{"compound": "a free-standing (112) film of 8 cation layers cut from tetragonal (P42/nmc) ZrO2", "system": "indexed on a 3.6 × 3.6 × 5.2 Å cell, with 1 NH3 taken up on each face per 37 Å² cell", "method": "PBEsol on r²SCAN+rVV10 geometries", "remark": "not checked against measurements; the bare film is only metastable; it may have no barrier to the lower form; only metastable", "binding energy per adsorbed NH3 relative to the pristine film (negative for favorable binding) [eV]": -1.388}
{"compound": "free-standing (011) slab of polar orthorhombic (Pca21) HfO2 with 8 cation layers", "system": "1×2 slab, polar c axis, OH⁻ and H⁺ adsorbed on the positive and negative faces respectively, 3 of each per 74 Å² cell", "method": "one-shot HSE06 on r²SCAN+rVV10 orbitals and geometries", "remark": "not checked against measurements; includes the effect of the field from its faces' net charge; the bare film is only metastable; it may have no barrier to the lower form; only metastable", "H2O uptake energy of the bare film, normalised to the number of charge pairs placed on its faces (negative if favourable) [eV]": -2.226}
{"compound": "slab model of the tetragonal Hf0.5Zr0.5O2 (101) surface (P42/nmc, free-standing, 5 cation layers)", "system": "3.6 × 3.6 × 5.2 Å cell setting, Hf/Zr ordered in alternate layers, 4 excess O bound as peroxide per 45 Å² of each surface", "method": "one-shot HSE06 on r²SCAN+rVV10 orbitals and geometries", "remark": "not checked against measurements; the bare film is only metastable; it may have no barrier to the lower form; only metastable", "oxygen adsorption energy E_ads per adatom in the peroxo configuration, with respect to the clean film and O2 (exothermic if negative) [eV]": 0.669, "change in ionization potential relative to the bare film (from the bulk VBM, averaged over both surfaces) [eV]": 0.29}